Simulation summary

CaCuPtSi₂ [I-4m2, #119], +2.4% (001) biaxial strain / PET-OMAD-S (machine-learned potential) / lowest optical phonon at the zone centre (negative if imaginary) 71.89 cm⁻¹
Ta₂NbC₃ [Immm, #71] / PBEsol / bulk modulus 337 GPa
MnNi5 [Cmmm], +2.25% shear strain between [100] and [010] / MACE-MPA-0 (machine-learned potential) (remark: without LO-TO splitting) / highest zone-center phonon 251 cm-1
AlB2-type ZrB₂ [P6/mmm, #191] / HSE12+SOC / density of states within about 0.2 eV of the Fermi level 0.077 states/eV per atom
Li₄MgN₂ [R-3m, #166] / RPA@r²SCAN / formation energy -0.44 eV/atom
Li₂Ga₂Se₃Te [C2, #5], -1% (010) biaxial strain / mBEEF / calculated smallest direct gap 2.633 eV
Mg₃ZnSTe₃ [R3m, #160], in the unit cell of Cd₃ZnSTe₃ / HSE06 / calculated band gap 2.14 eV
AlB₂As₃ [P3m1, #156] / PBEsol / volume 16.4 Å³/atom
Sc₂AlTl [Fm-3m, #225] / LDA / bulk modulus 84 GPa
Zr₆GaSi [Pm-3, #200], in the unit cell of Nb₆GaSi / PBEsol / mean distance to the nearest neighbour 2.615 Å / mean distance from the Zr site to its 14 nearest neighbours 2.959 Å
Nb₄Cu [Fmmm, #69] / PET-OMAD-S (machine-learned potential) (remark: without LO-TO splitting) / highest zone-center phonon 221 cm-1
FrLi₃S₂ [P-3m1, #164], -1% (10-10) biaxial strain / HSE06 / calculated band gap 3.48 eV
SrAg₂S₂ [I4₁/amd, #141], uniaxial strain ∥ [110]: +1% / HSE06 (remark: without LO-TO splitting) / highest zone-center phonon 340 cm-1
Hf₂CN [Pmma, #51] / rev-vdW-DF2 / calculated band gap 0.00 eV
ordered Cd₀.₂Zn₀.₈Se [R3m, #160], under biaxial strain of -2.25% in the (0001) plane, other dimensions fixed / PET-MAD-S 1.6 (machine-learned potential) (remark: without LO-TO splitting) / highest zone-center phonon 252 cm-1
LaPd₂Ga [R-3m, #166] / MS2 / formation energy -0.82 eV/atom